Calculated properties

transition-state theory on rev-vdW-DF2//r²SCAN+rVV10 predicts that the reaction C6H4N3* + H2 → benzotriazole + H* at a full inhibitor layer of benzotriazole (bound by benzotriazole + OH* → C6H4N3* + H2O; 2.1 per nm²) on amorphous SiO₂ surface bearing 4.1 OH groups per nm² (lateral cell area 1.45 nm², under 10 Pa of gas) (remark: r2SCAN+rVV10 missed its lab check on layers' densities and losses; one patch of a glass that a learned potential made; the slab has a lower form) has an Arrhenius activation energy of the reaction from the adsorbed state at 250 °C of 1.56 eV, a log10(k/s⁻¹) from the adsorbed state at 250 °C of -5.6, a log k_b (base 10, backward reaction, s⁻¹) at 250 °C of 0.3, an E_A (Arrhenius) for volatile product desorption at 250 °C of 0.65 eV, a log10 of the rate coefficient for desorption of the gaseous product in s⁻¹ at 250 °C of 11.0 and a log10 of the reactive sticking coefficient at 250 °C of -17.9.